Q: What does HSE06@PBE give for alpha-LiAlO2 (+0.5% uniaxial strain parallel to [0001])?
A: The calculated smallest direct gap is 8.371 eV.

Task: estimate the DFT (LDA) result for Ge2 Sc2 Se5 [P-3m1].
Answer: energy of formation -1.03 eV/atom

Task: estimate the BLYP result for InAlN2 [R3m].
Answer: calculated band gap 0.75 eV
Measurements on Al0.5In0.5N (alloy, wurtzite, P63mc) find an optical gap of 2.56 eV (film, sputtered on sapphire, degenerate n-type 10^20-10^21 cm-3, Burstein-Moss shifted).

Task: estimate the DFT (LDA) result for alpha-TiO (+2% biaxial strain parallel to (001), zero out-of-plane strain) (remark: doubtful).
Answer: density of states within about 0.2 eV of the Fermi level 0.421 states/eV per atom